DFT results

compound  system  theory  new Sb-Si bond length in the product [Å]  new Cl-Si bond length in the product [Å]
otherwise H-terminated Si(001)-(2×1)  reaction SbCl3(g) → SbCl2* + Cl* (dissociative adsorption) at the two atoms of one dimer (bare Si and bare Si), 2.36 nm² simulation cell  r2SCAN+rVV10  2.62  2.09